| formula | space group | case | functional | remark | work function [eV] |
|---|---|---|---|---|---|
| TaVRuAl(110) surface | F-43m | thickness t = 4.4 Å | PBEsol+SOC | - | 4.48 |
| MnPd2Ga(100) surface | I4/mmm | thickness t = 7.9 Å | GGA-PBEsol | - | 4.49 |
| NbCrSi(10-10) surface | P-62m | thickness t = 22.8 Å | r²SCAN | doubtful | 4.26 |
| MgCu3Ga2(10-10) surface | P6_3/mmc | thickness t = 3.6 Å | r2SCAN+rVV10 | - | 4.45 |
| BaPt2As2(100) surface | I4/mmm | thickness t = 4.5 Å | vdW-DF3-opt2 | - | 3.81 |
| Au8Ag3In2 | Cmmm | (110) surface, 14.0 Å film | AM05 | - | 4.41 |
| Sr2Cu(110) surface | I4/mmm | thickness t = 8.0 Å | DFT-LDA | - | 2.75 |
| HfIn2 | I41/amd | (001) surface, 13.4 Å film | MS-B86bl | - | 3.78 |
| DyAgSn(10-10) surface | P6_3mc | thickness t = 4.1 Å | LDA+U+SOC | - | 4.40 |
| marcasite-type NiSe2 | Pnnm | (100) surface, 4.8 Å film | HSE | - | 4.87 |
| Sc8InS4(101) surface | I4/m | thickness t = 10.3 Å | HSE | - | 3.27 |
| Ca2LaZn2Ga2(11-20) surface | R-3m | thickness t = 6.6 Å | HSE | - | 3.51 |
| YRh4Ge2(001) surface | P4_2/mnm | thickness t = 3.8 Å | r²SCAN | - | 4.48 |
| ZrMo4(100) surface | I4/m | thickness t = 10.7 Å | SG4 | - | 4.22 |
| PtPd8Sn2 | Immm | (001) surface, 11.8 Å film | HISS | - | 4.91 |
| tantalum phosphide(100) surface | I4_1md | thickness t = 8.3 Å | HSE | - | 4.88 |